Calculations on K4Ag18Te11 (Fm-3m) with r2SCAN+rVV10 yield a bulk modulus B of 43 GPa.

Calculations on Ni₄Co₃ (I4/mmm) with DFT (r2SCAN) yield a bulk modulus B of 224 GPa.

Calculations on tetragonal Mn2RhSn (I-4m2) with DFT (r2SCAN) yield a bulk modulus B of 125 GPa.

Calculations on chalcopyrite ZnSnAs2 (I-42d) with r2SCAN+rVV10 yield a bulk modulus B of 65 GPa.

Calculations on Fe3CoAl4 (I4/mmm) with DFT (r2SCAN) yield a bulk modulus B of 133 GPa.

Calculations on SnCa₂I₃ (P-3m1) with r2SCAN+rVV10 yield a bulk modulus B of 17 GPa.

With r2SCAN+rVV10, we obtain for CdHgTe₂ (R3m) a bulk modulus B of 43 GPa.

Calculations on BiAu₂Ba₂Cs (P-3m1) with r2SCAN+rVV10 yield a bulk modulus B of 28 GPa.

With DFT (r2SCAN), we obtain for Al₂CoMn (R-3m) a bulk modulus B of 108 GPa.

Calculations on CuFeO₅As (Pnma) with DFT (r2SCAN) yield a bulk modulus B of 131 GPa.

With DFT (r2SCAN), we obtain for CoPt3 (P-6m2) a bulk modulus B of 249 GPa.

With DFT (PBEsol), we obtain for AlFe₂Mn₂B₄ (Immm) a bulk modulus B of 248 GPa.